Simulation summary

trigonal BaAl₂Sn₂O₈ in P3̄, trigonal by r²SCAN (remark: doubtful) => mh* (harmonic average over directions) 7.342 m_0
monoclinic PbGe₃O₈ in C2/m, monoclinic by mBJ => mh* (harmonic average over directions) 1.829 m_0
monoclinic LiCdCl₃ in C2/m, monoclinic by rev-vdW-DF2 (remark: doubtful) => mh* (harmonic average over directions) 1.411 m_0
hexagonal SrO (strontium oxide) in P6₃/mmc, hexagonal, +1% equibiaxial strain in (112̄0) by GGA-PBEsol => mh* (harmonic average over directions) 0.755 m_0, median optical excitation energy 8.088 eV, E_strain 1.833 meV per atom, mean biaxial stress (tension positive) 1.907 GPa